DFT results

With r²SCAN, we obtain for rhombohedral zinc thorium nitride (ZnThN$_2$) (R-3m) an energy offset between the first and second valence bands of 0.06 eV.
With r2SCAN+U+rVV10, we obtain for Rb2CuI2Cl2 (Cmce) a total magnetic moment per atom of 0.00 μ_B/atom.